Calculated properties

formula & system & method & remark & Cu 2p3/2 core-level binding energy relative to E$_F$ (calibrated against one experimental peak) [eV] & Cu 2p3/2 binding energy shift relative to the substrate peak [eV] \\
\hline
bare Cu(111) slab & Cu atom (in C10H14CuO4; bonded to 2 O and C, and to 3 Cu of the surface) of the adsorbed product of the step Cu(acac)2 → Cu(acac)* + acac*, adsorbate coverage of 1.14 per nm² & RPBE ΔSCF on r²SCAN+rVV10 geometries & its lab check passed, but had no case like this; the product may have lower forms; less sure for a transition metal in a compound & 931.88 & -0.93 \\